{"formula": "Ca5Ga3", "sg": "No. 140", "xc": "r2SCAN meta-GGA", "volume per atom [Å3/atom]": 29.1}
{"formula": "Cs3Ge2Br5Cl2", "sg": "No. 139", "xc": "r²SCAN+rVV10", "volume per atom [Å3/atom]": 34.9}